Crystal  Space group  Case  Theory  Remark  Result
CH3CC adsorbed on the Rh(111) surface  -  -  optB88-vdW//rev-vdW-DF2  the same calculation in rev-vdW-DF2 missed its lab check  formation energy (against CH4(g) and H2(g)) 2.92 eV
diamond-cubic Ge  Fd-3m  Ag on Ge's site, net spin 1 μB at charge -2 and 0 μB at charge -3  HISS  such barriers missed their lab check, and real ones can be far lower  classical capture barrier from the configuration-coordinate curves (electron capture at charge -2) 0.01 eV; Marcus capture barrier (electron capture at charge -2) 0.00 eV; Marcus capture barrier (hole capture at charge -3) 1.55 eV
ZnO (zinc oxide)  -  Li atom occupying a Zn lattice site complexed with a Ga atom occupying a Zn lattice site (LiZn–GaZn), charge 0, atom: O with 1 Ga at 1.84 Å, 2 Zn at 1.98 Å and 1 Li at 2.06 Å, 1.8 Å from the defect  r2SCAN ΔSCF  such values missed their lab check  core-level O 1s binding-energy shift (relative to the perfect crystal) 0.19 eV; initial-state part of the O 1s shift (relative to the perfect crystal) 0.02 eV; final-state (screening) part of the O 1s shift (relative to the perfect crystal) 0.17 eV
bare NiAl(110) surface  -  intact adsorbed SiH3(NiPr2), areal coverage of 1.08 per square nanometer  r2SCAN on r2SCAN+rVV10 geometries  partly dissociated, with a bond stretched by over 18%  work function with the adsorbate 3.80 eV
beta-silicon nitride  P6_3/m, #176  Cr atom occupying a Si lattice site (CrSi), charge 0, spin 1, about Cs symmetry, nucleus: Si with 4 N at 1.73 to 1.74 Å, 2.98 Å from the atom with the most spin  DD-PBE0 on HSE06 geometries  -  net spin on the atom (in its Voronoi cell) 0.005 electrons
interstitial oxygen in amorphous InGaZnO4 quenched at 270 K/ps  -  at a site where it rests at charge 0 as a peroxide ion, with O bonded to Ga at 2.10 Å, In at 2.19 Å, Ga at 2.28 Å, and O bonded to In at 2.22 Å, In at 2.24 Å, Fermi level at the conduction band minimum, against ½O2  HSE06 hybrid DFT  a learned potential made the glass; not checked against measurements, and a related check on crystals missed; one site in one model; includes a lasting rearrangement of the glass  formation energy (charge -2) -1.31 eV
isolated system of one neutral gallium atom and one neutral thallium atom  -  zero of energy at infinitely separated atoms, lowest electronic state obtained  scalar-relativistic MP2  not checked against measurements; lacks spin-orbit coupling, which matters here  interaction energy (1.8 Å apart) 4.991 eV; interaction energy (2 Å apart) 1.277 eV; interaction energy (2.2 Å apart) -0.378 eV; interaction energy (2.4 Å apart) -1.023 eV
SiC (polytype 3C, space group F-43m, dopant In, Si-site dopant occupancy 6.25%, concentration 3.0×10²¹ cm⁻³)  -  regularly spaced neutral dopants, constrained to the pristine r2SCAN cell, no SO coupling  r2SCAN meta-GGA  not checked against measurements  dopant scattering potential for holes (rms matrix element times cell volume, between states 1.02 Å⁻¹ apart and 0.17 eV from the band edge) 76 eV Å³
gas-phase reaction ZnMe(NSi2H6) → ZnMe + NSi2H6  -  NSi2H6: disilylamido  a collision-limit estimate on CCSD(T)//PBE0-D3(BJ)  not checked against measurements  log10 of an upper bound on the high-pressure rate constant in s⁻¹ (200 °C) -27.7; log10 of an upper bound on the high-pressure rate constant in s⁻¹ (300 °C) -19.6; log10 of an upper bound on the high-pressure rate constant in s⁻¹ (400 °C) -13.9
Zr_Ni defect 1.7 Å beneath the Ni/Si-terminated (111) surface of NiSi  -  zirconium atom shifts off its nominal site on relaxing, crystal axes b < a < c  rev-vdW-DF2  this method missed its lab check on pure metals; a whole plane shifted sideways, so it may depend on the slab's size; metastable, as a structure with a displaced host atom lies lower  substitution energy (Zr taken from solid Zr, Ni returned to ferromagnetic solid Ni) 0.66 eV
OH-terminated amorphous SiO2 (4.1 OH nm⁻²)  -  reaction O-H* + Ru(tmm)(CO)3 → O-Ru(CO)3(tmm·H)* (Ru(tmm)(CO)3 = tricarbonyl(trimethylenemethane)ruthenium) at a full inhibitor layer of tris(dimethylamino)(methyl)silane (bound by SiMe(NMe2)3 + H* → SiC5H15N2* + C2H7N; 1.4 per nm²), 1.45 nm² surface unit cell  optB88-vdW//r2SCAN+rVV10  not checked against measurements; one patch of a glass that a learned potential made; the slab has a lower form  reaction energy (from the separated reactants to the adsorbed products) -0.46 eV
Sr2Pb3  P4/mbm, #127  r2SCAN-optimized geometry  r2SCAN + spin-orbit coupling + Boltzmann transport with a constant mean free path  not checked against measurements  transverse orbital magnetoresistance Δρ/ρ (averaged over three axes, with field times mean free path at 100 T nm) 1.7 %; transverse orbital magnetoresistance Δρ/ρ (averaged over three axes, with field times mean free path at 1000 T nm) 37 %; longitudinal orbital magnetoresistance Δρ/ρ (averaged over three axes, with field times mean free path at 100 T nm) 0.33 %; longitudinal orbital magnetoresistance Δρ/ρ (averaged over three axes, with field times mean free path at 1000 T nm) 7.4 %
the aqueous cleavage of the Si-O bond of Si(CH(CH3)2)(OH)2-OSiH3 (a cluster model of a low-k film or a silane's monolayer) by HF with H3O⁺  -  3 further explicit waters, etchant at 1 mol/L, its parts already together, associative path  ωB97M-V/SMD//B3LYP-D4  this method missed its lab check  electronic energy of the reactant complex relative to the separated reactants -42.8 kJ/mol; electronic energy of the first transition state relative to the separated reactants (Si-F forms and 2 H transfers) -0.8 kJ/mol; electronic energy of the first intermediate relative to the separated reactants (adduct) -53.7 kJ/mol; electronic energy of the second transition state relative to the separated reactants (H transfer) -15.7 kJ/mol; electronic energy of the second intermediate relative to the separated reactants (adduct) -26.4 kJ/mol; electronic energy of the third transition state relative to the separated reactants (H transfer) -24.7 kJ/mol
C2H5(ads) → CH3(ads) + CH2(ads) on Si-terminated t-MoSi2(112)  -  -  rev-vdW-DF2  -  C-C distance in the transition state (breaking bond) 2.12 Å; magnitude of the transition state's imaginary frequency (rigid slab) 465 cm-1; net Bader charge on the adsorbate in the transition state -0.74 e; zero-point correction to the forward barrier -0.10 eV
bare RuAl(110) surface  -  surface Ru atom (bonded to H, 6 Al and 4 Ru, and to C of the adsorbate; level with the adsorbate-free surface's top heavy atom; one of 4 alike) beside intact adsorbed Ta(NMe2)5, areal coverage of 1.00 per square nanometer  r2SCAN on r2SCAN+rVV10 geometries  at best metastable, as a reacted form is lower  Bader charge of Ru (ground state) -1.71 e; Bader charge of Ru (with the core hole, counting its charge) -1.54 e
Al-for-Co substitution at the B20 CoSi(001)//O-terminated α-quartz SiO2(0001) coincidence interface  -  preferred site, area per solute 1.54 nm², surface cell ratio 8:7, relative rotation 0°, residual SiO2 strain 2.9% / 1.8%  r2SCAN meta-GGA  an idealized interface, with no sites tried inside the SiO2; the partner has distorted; the host has moments that may be an artifact; the interface was relaxed in a higher electronic state  shortest Al-Co distance from the solute 2.30 Å; shortest Al-Si distance from the solute 2.63 Å; shortest Al-O distance from the solute 2.93 Å; Bader charge of the Al solute 2.02 e; Voronoi volume of the Al solute 12.8 Å³
Ag atom inserted into amorphous Ru80P20  -  largest-void insertion with ionic relaxation, mean of the per-site values  r2SCAN meta-GGA  not checked against measurements; a learned potential made the glass  solution energy (against bulk Ag) 1.82 eV; solution energy at the easiest hop's saddle (against bulk Ag) 3.55 eV
Si (silicon)  -  B substitutional complexed with an Au substitutional (BSi–AuSi), charge +1, spin 1/2, about C3v symmetry, nucleus: Au with 1 B at 2.23 Å and 3 Si at 2.51 Å, part of the defect, 2.23 Å from the atom with the most spin  PBEsol on HSE06 geometries  sensitive to the k-mesh  net spin on the atom (in its Voronoi cell) 0.104 electrons
pristine Ru(0001)  -  surface Ru atom (bonded to H and 9 Ru, and to C of the adsorbate; 0.1 Å above the adsorbate-free surface's top heavy atom; one of 2 alike) beside the adsorbed product of the step Ru(EtCp)2 → C14H17Ru* + H* (Ru(EtCp)2 dissociates at a C-H bond of an ethyl's CH3), areal coverage of 0.99 per square nanometer  r2SCAN on r2SCAN+rVV10 geometries  the product may have lower forms  Bader charge of Ru (ground state) 0.17 e; Bader charge of Ru (with the core hole, counting its charge) -0.15 e
amorphous HfO2/amorphous Al2O3 heterostructure  -  Hf atom (bonded to 5 O at 1.95 to 2.26 Å; 2.1 Å from the defect's centre; 0.4 Å into the amorphous HfO2 from the interface) at an O vacancy (charge 0; 0.3 Å into the amorphous Al2O3 from the interface) in a stack  HSE06 ΔSCF  atoms' shifts narrowly missed their lab check; one small model of the interface; the frozen core made Hf's shifts 21% too large in test molecules  core-level Hf 4f binding-energy shift (relative to the same atom without the defect) -0.63 eV
amorphous 4:2:3 indium-gallium-zinc oxide  -  In atom (neighbours O at 2.13, 2.15, 2.16, 2.18, 2.37 and 2.39 Å; nearest metal Zn at 3.19 Å; 4.53 Å from the defect) at interstitial H (charge 0; as H on metal; nearest metals Zn at 1.8 Å, In at 2.0 Å, Zn at 3.1 Å, In at 3.1 Å and Zn at 3.1 Å)  HSE06 on r2SCAN geometries  a learned potential made the glass; the structure isn't a minimum in HSE06; this method's Ga and In couplings were 30 to 70% too small in two measured radicals; the isotropic part lacks core polarization; this form is never the stable one in HSE06  isotropic ¹¹⁵In hyperfine coupling -101 MHz; principal ¹¹⁵In hyperfine value (smallest in size) -98.0 MHz; principal ¹¹⁵In hyperfine value (middle in size) -102 MHz; principal ¹¹⁵In hyperfine value (largest in size) -103 MHz
lone iridium adatom at an A step on Ir(111) whose edge has tantalum in every second site  -  -  RPBE  the added element's arrangement is assumed  energy at the step's foot relative to the terrace -1.643 eV
Cu2 cluster on Cu(111)  -  minimum-energy configuration found, non-reacted with the surface  r2SCAN+rVV10  this method missed its lab check  binding energy per atom against isolated adatoms (positive if bound) 0.12 eV; energy to detach one atom as an isolated adatom 0.23 eV; energy per atom relative to the bulk metal 0.83 eV; binding energy per atom against free atoms (positive if bound) 3.30 eV
α-aluminum oxide  -  Zn diffusing interstitially, path: the lowest for long-range travel, charge +2  r2SCAN meta-GGA  a rival form or path lies close; not checked against measurements  migration barrier at a hydrostatic volume change of -1.5% 2.538 eV; migration barrier at a hydrostatic volume change of +1.5% 2.099 eV; migration barrier at -2% biaxial strain in the (001) plane 2.254 eV; migration barrier at +2% biaxial strain in the (001) plane 2.316 eV; migration barrier at -1% strain under uniaxial stress along [100] in the most favourable orientation 2.291 eV; migration barrier at +1% strain under uniaxial stress along [100] in the most favourable orientation 2.298 eV
GaMe3 adsorbed on bare Ta(110)  -  0.81 intact molecules per nm²  r2SCAN+rVV10  at best metastable, as a reacted form is lower in r2SCAN+rVV10  deformation energy of the surface 0.57 eV; deformation energy of the adsorbate 2.08 eV; interaction energy of the deformed adsorbate and surface -4.81 eV; nonlocal dispersion term of the adsorption energy -0.50 eV
gas-phase dissociation TaMe → Ta + CH3  -  -  CCSD(T)//ωB97X-D3(BJ)  not checked against measurements; an atom's spin-orbit lowering may be too small  bond dissociation energy at 0 K 2.44 eV
gaseous Si(CH2Ph)F3  -  name: (benzyl)trifluorosilane  r2SCAN-D4//ωB97X-D3(BJ)  not checked against measurements  vertical ionization energy 8.90 eV; adiabatic ionization energy 8.60 eV
CdI2-type cobalt bromide  -  -  RPBE//rev-vdW-DF2  not checked against measurements; open d shells are described poorly without a U  harmonic free energy of formation at 200 °C (from solid Co and Br2 gas at 1 bar) -0.067 eV/atom; harmonic free energy of formation at 300 °C (from solid Co and Br2 gas at 1 bar) -0.018 eV/atom; harmonic free energy of formation at 400 °C (from solid Co and Br2 gas at 1 bar) 0.030 eV/atom
gaseous GeMe2(OMe)2  -  name: dimethoxydimethylgermane  ωB97X-D3(BJ)  -  Ge-C distance (center to ligand) 1.933 Å; Ge-O distance (center to ligand) 1.783 Å; C-Ge-C angle 117 degrees; smallest C-Ge-O angle 105 degrees; largest C-Ge-O angle 112 degrees; O-Ge-O angle 107 degrees
OH-terminated amorphous HfO2 (6.7 groups/nm²) after MoF6 chemisorption to give MoF5* and F* (optimized product with one O lost from the surface to Mo)  -  H2 adsorbed, supercell area 1.19 nm², p_gas = 10 Pa  transition-state theory on optB88-vdW//r2SCAN+rVV10  not checked against measurements; one patch of a glass that a learned potential made; the precursor's own reaction is doubtful  log10 of the equilibrium fractional coverage by the intact molecule, ignoring reactions (250 °C) -7.8
dissociative attachment process e + GaCl2I → Cl + GaClI⁻ in the gas phase  -  -  B2GP-PLYP-D3(BJ)//ωB97X-D3(BJ)  not checked against measurements  thermochemical threshold energy at 0 K 0.94 eV
[Ni(C10H12N2O8)(H2O)]2- in aqueous media  -  octahedral, triplet, ligand bound by 2 amine N and 3 carboxyl O; ligand, in any protonation state: ethylenediaminetetraacetate  B3LYP-D4/C-PCM with no outer waters  a species may have a lower form  highest harmonic wavenumber 3806 cm-1